Task: estimate the r²SCAN result for GdNiIn2 (Cmcm).
Answer: largest site-resolved magnetic moment 7.14 μ_B, μ_0M 1.03 T, unsigned degree of spin polarisation at E_F 32 % and min(E_non-FM) − E_FM 15 meV per magnetic atom

Task: estimate the r²SCAN result for (H₃O)CoCl₃ (R3c).
Answer: largest site-resolved magnetic moment 2.57 μ_B, μ_0M 0.00 T and min(E_non-FM) − E_FM -90 meV per magnetic atom